DFT results

Crystal	Symmetry	System	Functional	Remark	Result	measured
monoclinic Pb2MnS3	C2/m, no. 12	+1.6% equibiaxial strain in (100)	DFT (PBEsol)	-	lattice constant a 6.709 Å; lattice constant b 3.989 Å; unit cell dimension c 10.09 Å; mass per unit volume 6.957 g/cm3; avg. NN distance rNN 2.745 Å; distance from sulfur to the closest atom in its first coordination shell 2.578 Å	-
MnVN2Br2	P-6m2	-0.75% biaxial strain in the (0001) plane	rev-vdW-DF2	-	lattice constant a 3.290 Å; unit cell dimension c 10.88 Å; mass per unit volume 4.779 g/cm3; avg. NN distance rNN 2.128 Å; distance from bromine to the closest atom in its first coordination shell 2.600 Å; first-shell Br bond distance (max.) 2.600 Å	-
rhombohedral LaWAs3	R-3c, no. 167	-	DFT (PBEsol)	-	lattice constant a 7.234 Å; unit cell dimension c 14.70 Å; mass per unit volume 8.191 g/cm3; avg. NN distance rNN 2.598 Å	-
rhombohedral Mo2Si5C7	R3m, no. 160	at a pressure of 8 GPa	DFT (PBEsol)	-	lattice constant a 3.054 Å; unit cell dimension c 55.13 Å; mass per unit volume 4.657 g/cm3; avg. NN distance rNN 1.888 Å; distance from silicon to the closest atom in its first coordination shell 1.863 Å; first-shell Si bond distance (max.) 1.889 Å	-
HfMo2Si6	C222	-	r2SCAN meta-GGA	-	lattice constant a 4.804 Å; lattice constant b 8.156 Å; unit cell dimension c 6.514 Å; mass per unit volume 7.012 g/cm3; avg. NN distance rNN 2.550 Å	-
hexagonal silicon dioxide (SiO2)	P6222, no. 180	-	DFT (PBEsol)	-	lattice constant a 5.083 Å; unit cell dimension c 5.563 Å; mass per unit volume 2.404 g/cm3; avg. NN distance rNN 1.617 Å; distance from silicon to the closest atom in its first coordination shell 1.617 Å; first-shell Si bond distance (max.) 1.617 Å	a = 4.999, c = 5.457 Å (high quartz, high-temperature form), density 2.53 g/cm³ (β-quartz, high-temperature form)
cubic Li3Ga	Fm-3m, no. 225	ε_[111] = -0.5%, uniaxial	DFT (PBE)	-	lattice constant a 6.373 Å; mass per unit volume 2.324 g/cm3; avg. NN distance rNN 2.749 Å; distance from gallium to the closest atom in its first coordination shell 2.750 Å; first-shell Ga bond distance (max.) 2.763 Å; mean ε_trans 0.062 %	-
orthorhombic Ti2CuAl	Pmmm, no. 47	-	DFT (PBE)	-	lattice constant a 2.909 Å; lattice constant b 3.914 Å; unit cell dimension c 5.367 Å; mass per unit volume 5.061 g/cm3; avg. NN distance rNN 2.658 Å; distance from titanium to the closest atom in its first coordination shell 2.633 Å	-
orthorhombic Mn4OF6	Ccce, no. 68	-	PBE+U	-	lattice constant a 10.28 Å; lattice constant b 10.29 Å; unit cell dimension c 5.234 Å	-
Zn3S2Se	P3m1	-	DFT (PBE)	-	lattice constant a 3.915 Å; unit cell dimension c 19.23 Å; mass per unit volume 4.414 g/cm3; avg. NN distance rNN 2.381 Å	-
rhombohedral Mg3GaAlO6	R3m, no. 160	-	r2SCAN meta-GGA	-	lattice constant a 3.178 Å; unit cell dimension c 40.70 Å; mass per unit volume 3.716 g/cm3; avg. NN distance rNN 1.936 Å; distance from aluminum to the closest atom in its first coordination shell 2.045 Å; first-shell Al bond distance (max.) 2.048 Å	-
monoclinic W2MoCrN4	Cm, no. 8	+1.5% equibiaxial strain in (100)	DFT (PBE)	doubtful	lattice constant a 12.17 Å; lattice constant b 2.874 Å; unit cell dimension c 4.983 Å; mass per unit volume 11.91 g/cm3; avg. NN distance rNN 2.117 Å; distance from chromium to the closest atom in its first coordination shell 2.073 Å	-
berlinite (AlPO4)	P3121	-	r2SCAN meta-GGA	-	lattice constant a 4.951 Å; unit cell dimension c 10.97 Å; mass per unit volume 2.610 g/cm3; avg. NN distance rNN 1.560 Å; min. NN distance for Al 1.735 Å	a = 4.941, c = 10.96 Å (berlinite), density 2.62 g/cm³ (berlinite, calculated from X-ray cell)
ZrNbRu2Si2	Pm	-	r2SCAN meta-GGA	-	lattice constant a 6.550 Å; lattice constant b 3.756 Å; unit cell dimension c 11.18 Å; mass per unit volume 8.012 g/cm3; avg. NN distance rNN 2.539 Å; conventional unit cell angle β 90.40 deg	-
orthorhombic Co5PdGe2Si	Amm2, no. 38	at a pressure of 3 GPa	DFT (PBEsol)	-	lattice constant a 3.463 Å; lattice constant b 10.42 Å; unit cell dimension c 5.860 Å; mass per unit volume 9.024 g/cm3; avg. NN distance rNN 2.277 Å; average distance from the Co site to the atoms in its nearest-neighbour shell 2.482 Å	-
orthorhombic Na2LiS3	Amm2, no. 38	+1% equibiaxial strain in (001)	DFT (PBEsol)	-	lattice constant a 5.208 Å; lattice constant b 12.86 Å; unit cell dimension c 7.288 Å; mass per unit volume 2.028 g/cm3; avg. NN distance rNN 2.457 Å; distance from sulfur to the closest atom in its first coordination shell 2.137 Å	-